First-principles data

## asymmetric 52.2° grain boundary (3 -4 0)/(2 -11 10) (Σ75) in bcc Nb
LAK + Landauer transport results
remark: the same calculation in r2SCAN missed its lab check; may depend on the cell's size
AR: 0.687 fΩ m²
mean electron reflection probability: 55.9 %
Landauer conductance per unit area: 0.8141 ×10¹⁵ S/m²

## SiOCH model surface of methylated a-SiO<sub>2</sub> (2.8 Si-CH<sub>3</sub>/nm², 1.4 OH/nm²), reaction O-H* + TaCl5 → O-TaCl4* + HCl, 1.45 nm² cell
r2SCAN+rVV10 results
remark: this method missed its lab check on barriers; one patch of a glass that a learned potential made; the slab may have a lower form
barrier height measured from the adsorbed state: 0.64 eV
transition-state energy referenced to the reactants at infinite separation: -0.34 eV

## lanthanum hydride (La<sub>2</sub>H<sub>5</sub>) (#141), r2SCAN structure
PBEsol + Boltzmann transport with a constant relaxation time results
remark: the same calculation in r2SCAN missed its lab check on Hall coefficients for a constant mean free path; the mean Hall coefficient's sign depends on the scattering that is assumed
weak-field ordinary Hall coefficient at 295 K with the magnetic field along the a axis: 0.316 ×10⁻¹⁰ m³/C
295 K low-field ordinary Hall coefficient (B along c, electrons negative, holes positive): 12.8 ×10⁻¹⁰ m³/C
low-field ordinary Hall constant at 295 K, averaged over field directions (positive if hole-like): 4.49 ×10⁻¹⁰ m³/C

## surface dissociation step SiCl<sub>2</sub>I* + * → SiCl<sub>2</sub>* + I* on Ni/Si-terminated NiSi(111)
harmonic transition-state theory on r2SCAN+rVV10//rev-vdW-DF2 results
remark: the same calculation in rev-vdW-DF2 missed its lab check on barriers
log₁₀ of the forward rate constant k<sub>f</sub> (s⁻¹) at 200 °C: 11.9
log₁₀ of the forward rate constant k<sub>f</sub> (s⁻¹) at 300 °C: 12.0
log₁₀ of the forward rate constant k<sub>f</sub> (s⁻¹) at 400 °C: 12.1
log10 of the reverse rate constant in s⁻¹ at 300 °C, per site at unit coverages: 5.7

## gaseous MoFCl3, name: trichlorofluoromolybdenum
binary-encounter-Bethe (BEB) theory on Hartree-Fock orbitals with an ωB97M-V threshold results
remark: not checked against measurements; Hartree-Fock's electronic state may differ from DFT's
electron-impact ionization rate constant (Maxwellian EEDF, T<sub>e</sub> = 2 eV): 2.3e-16 m³/s
electron-impact ionization rate constant (Maxwellian EEDF, T<sub>e</sub> = 3 eV): 2e-15 m³/s
electron-impact ionization rate constant (Maxwellian EEDF, T<sub>e</sub> = 5 eV): 1.5e-14 m³/s
electron-impact ionization rate constant (Maxwellian EEDF, T<sub>e</sub> = 10 eV): 8.5e-14 m³/s

## single Ti atom on unsupported pristine monolayer hexagonal BN at 4% equibiaxial tensile strain
rev-vdW-DF2 on r2SCAN+rVV10 geometries results
remark: the same calculation in r2SCAN+rVV10 missed its lab check
binding energy at the global-minimum site with respect to the free atom, positive if bound: 1.12 eV
E<sub>TS</sub> − E<sub>free</sub> atom for penetration through the sheet: 1.86 eV

## second transition state in the aqueous cleavage of the B-O bond of B(OH)2-OSi(OH)3 (a cluster model of borosilicate glass) by HF, 3 further explicit waters, etchant at 1 mol/L, associative path; at this point: H transfer
ωB97M-V/SMD//B3LYP-D4 results
Wiberg index of the scissile B–O bond to the leaving group: 0.58
net atomic charge of the boron centre from intrinsic atomic orbitals: 0.96 e
leaving-oxygen IAO charge: -0.82 e

## RhP3 (Im-3)
rev-vdW-DF2 results
maximum phonon frequency without LO-TO splitting: 471 cm^-1
zero-point energy: 0.057 eV per atom
lattice vibrational entropy at T = 298 K per mol of formula units: 78.1 J/(mol K)

## amorphous indium-zinc oxide (1:5 In:Zn), O atom (bonded to 4 Zn; 2.94 Å from the defect) at an O vacancy holding one H (charge -1; as H on metal; the missing O was bonded to 1 In and 3 Zn; nearest metals Zn at 1.8 Å, Zn at 2.2 Å, In at 2.3 Å, Zn at 2.5 Å and Zn at 3.1 Å)
DFT (r2SCAN) results
remark: not checked against measurements; a learned potential made the glass; it may ionize in a larger cell; metals trap two of the electrons, and in HSE06 such forms are almost never as stable as charge +1; without the cell's charged background, about 0.2 eV higher per unit of positive charge; with the core hole its sign may differ
initial-state O 1s core-level binding energy shift relative to the O average in the defect-free film: -0.28 eV
O 1s BE shift (initial state only, same atom, defective minus pristine): 0.12 eV

## clean Si(001)-(2×1) surface, reaction Al (second layer) + Si (top layer) → Al (top layer) + Si (second layer) (direct exchange between the top two layers; the two bonded atoms swap places directly, with no adatom or vacancy to help), 2.36 nm² cell
HSE06-D3(BJ)//r2SCAN+rVV10 results
remark: not checked against measurements; its electronic state is in doubt
activation energy barrier (E<sub>a</sub>): 1.65 eV
ΔE‡_rev (referenced to an intermediate): 2.03 eV

## the gas-phase dissociation Si(tBu)Cl3 → SiCl3 + tBu
r2SCAN-D4//ωB97X-D3(BJ) results
remark: not checked against measurements
0 K bond dissociation energy: 3.23 eV

## free-standing (010) slab of polar orthorhombic (Pca21) ZrO<sub>2</sub> with 2 cation layers, polar axis c, with 2 H2O taken up on each face per 27 Å² cell
r2SCAN+rVV10 results
remark: this method missed its lab check
surface energy σ (mean of both faces, relative to the crystal and free H2O at 0 K): -0.09 J m⁻²